DFT results

With DFT-LDA, we obtain for Ba2LaO6Ta (R-3) a calculated bandgap energy of 3.6 eV.